DFT results

At the PBEsol level, rhombohedral Ni3Tl2SeS (R3m) shows a density of states within about 0.2 eV of the Fermi energy of 0.666 states/eV per atom, a G_Hill of 26.92 GPa, a Hill-averaged Young's modulus of 71.94 GPa, a stiffness matrix element C11 of 110.9 GPa, a stiffness matrix element C12 of 67.95 GPa and a stiffness matrix element C13 of 46.55 GPa.
According to r2SCAN, orthorhombic PdAg2O (Cmcm) has a density of states within about 0.2 eV of the Fermi energy of 0.224 states/eV per atom.
At the HSE06 level, rock-salt yttrium monoselenide shows a density of states within about 0.2 eV of the Fermi energy of 0.434 states/eV per atom and a Fermi-surface average of v_F of 9.819 10⁵ m/s.
At the WC+SOC level, γ′-TaCo3 (shear strain of +2.25% between the [001] and [110] directions) shows a density of states within about 0.2 eV of the Fermi energy of 0.980 states/eV per atom and a Fermi-surface average of v_F of 2.515 10⁵ m/s.
At the OFR2 level, tetragonal Pb2MgNSb (P4/mmm) shows a density of states within about 0.2 eV of the Fermi energy of 0.328 states/eV per atom.
At the LAK level, orthorhombic Re3Ru (Imm2) (uniaxially strained by -3.6% along [001]) shows a density of states within about 0.2 eV of the Fermi energy of 0.690 states/eV per atom and a Fermi-surface average of v_F of 4.987 10⁵ m/s.
According to r2SCAN, tetragonal RhPt8 (I4/mmm) has a density of states within about 0.2 eV of the Fermi energy of 1.811 states/eV per atom.
At the HSE06 level, Hf2FeIn (P4/mmm) shows a density of states within about 0.2 eV of the Fermi energy of 0.526 states/eV per atom, a G_Hill of 61.89 GPa, a Hill-averaged Young's modulus of 159.2 GPa, a stiffness matrix element C11 of 277.0 GPa, a stiffness matrix element C12 of 44.09 GPa and a stiffness matrix element C13 of 73.63 GPa.
At the MS1 level, tetragonal Cu3GaTe4 (I-42m) (using the Ag3GaTe4 cell parameters) shows a density of states within about 0.2 eV of the Fermi energy of 0.752 states/eV per atom.
At the HSE06 level, orthorhombic Zr2Te (Cmcm) (+1.5% isotropic strain within the (010) plane) shows a density of states within about 0.2 eV of the Fermi energy of 0.414 states/eV per atom, a strain energy of 5.822 meV/atom and an average in-plane stress (tensile positive) of 2.754 GPa.
At the OFR2 level, monoclinic Hg2PbBi5 (Cm) (+2.4% isotropic strain within the (010) plane) shows a density of states within about 0.2 eV of the Fermi energy of 0.482 states/eV per atom.
According to rSCAN, trigonal W3NbAl2N2 (P3m1) (using the Ti3NbAl2N2 cell parameters) has a density of states within about 0.2 eV of the Fermi energy of 0.782 states/eV per atom.
According to HSE06, CuFe3PtNi (Pmm2) (at 2.5 GPa) has a density of states within about 0.2 eV of the Fermi energy of 0.357 states/eV per atom, a spin polarisation of the electronic states near the Fermi level of -42.24 % and a maximum spin magnetic moment on a single atom of 3.405 μB.
At the r2SCAN+SOC level, orthorhombic BaSrMg2In6 (C222) ((001)-plane biaxial strain: -4.5%, cell clamped out of plane) shows a density of states within about 0.2 eV of the Fermi energy of 0.276 states/eV per atom.
According to LAK, cubic Ti3Pt (Pm-3n) has a density of states within about 0.2 eV of the Fermi energy of 1.219 states/eV per atom.
At the BEEF-vdW level, Ag4Si3 (I4mm) (on the lattice of Ag4Al3) (remark: doubtful) shows a density of states within about 0.2 eV of the Fermi energy of 0.364 states/eV per atom.